Calculated properties

1. CH2NH/W(110) adsorption system: optB88-vdW//rev-vdW-DF2 (remark: the same calculation in rev-vdW-DF2 missed its lab check) adsorption energy (negative values indicate binding) -2.69 eV, formation energy referenced to gas-phase CH4, NH3 and H2 -0.34 eV
2. adsorbate-free Ru(0001), C atom (bonded to N and 3 C) of intact adsorbed tBuNH2, surface coverage 0.99 nm⁻²: RPBE ΔSCF on r2SCAN+rVV10 geometries (remark: not checked against measurements) core-level C 1s binding-energy shift (relative to C bonded to N and 3 C in gaseous tBuNH2, after adding the adsorbate-free surface's work function) -0.19 eV
3. the reaction (CH3)3CNH* → (CH3)3CN* + H* on Si-terminated TaSi2(10-12): harmonic transition-state theory on optB88-vdW//rev-vdW-DF2 (remark: the same calculation in rev-vdW-DF2 missed its lab check on barriers) log10(kf/s⁻¹) at 200 °C 2.6, log10(kf/s⁻¹) at 300 °C 4.5, log10(kf/s⁻¹) at 400 °C 5.8, base-10 logarithm of the per-site reverse rate constant in s⁻¹ at 300 °C and unit coverages 4.0
4. one Pb atom on free-standing graphene with a single C vacancy whose 3 rim atoms are replaced by N, where it lands: r2SCAN+rVV10 (remark: this method missed its lab check) distance from the sheet's mid-plane 1.76 Å
5. α-quartz SiO2 (P3221), tin at the silicon position adjacent to interstitial hydrogen, charge state -1: DFT-r2SCAN (remark: such values missed their lab check) initial-state O 1s core-level shift ΔEB with respect to the perfect crystal for the atom at 1.4 Å from the defect centre -1.88 eV, initial-state O 1s core-level shift ΔEB with respect to the perfect crystal for the atom at 1.9 Å from the defect centre -2.34 eV, initial-state O 1s core-level shift ΔEB with respect to the perfect crystal for the atom at 2.0 Å from the defect centre -2.15 eV, initial-state O 1s core-level shift ΔEB with respect to the perfect crystal for the atom at 2.1 Å from the defect centre -2.10 eV, initial-state Si 2p core-level shift ΔEB with respect to the perfect crystal for the atom at 2.8 Å from the defect centre -1.27 eV, silicon 2p initial-state core-level shift (CLS) in binding energy with respect to the pristine crystal, for the one atom with the lower value among 2 inequivalent types 3.2 Å from the center of the defect -1.47 eV
6. Si (Fd-3m), tungsten interstitial at the 30° Shockley partial, Burgers vector 1/6⟨112⟩, line along ⟨110⟩, glide plane (111), core structure: glide set, with its core atoms paired along the line, one defect per 15.4 Å of line: HSE06 on r2SCAN geometries (remark: the same calculation in r2SCAN missed its lab check) dislocation binding energy of the defect with charge 0, positive if attractive 0.15 eV, dislocation binding energy of the defect with charge +1, positive if attractive 0.19 eV
7. beta-SiB3: optB88-vdW//rev-vdW-DF2 (remark: not checked against measurements) formation energy from the elements -0.04 eV/atom
8. SiHCl2(a) → SiCl2(a) + H(a) on the Si-terminated (10-12) face of NbSi2: rev-vdW-DF2 (remark: this method missed its lab check) forward activation barrier from the adsorbed reactant 0.28 eV